With hybrid DFT (HSE06), we obtain for B-site germanium with a neighboring hydrogen adatom in a substrate-free single layer of h-BN (remark: such sites, shapes and spins missed their lab check) a distance from Ge to the nearest H atom, charge state q = 0 of 1.53 Å, a net Bader charge of Ge in the 0 charge state of 2.06 e, a distance from H to the nearest Ge atom, charge state q = 0 of 1.53 Å, a net Bader charge of H in the 0 charge state of -0.34 e, a spin magnetic moment per supercell, charge state -1 of 1 μ_B and a distance from Ge to the nearest N atom, charge state q = -1 of 1.99 Å.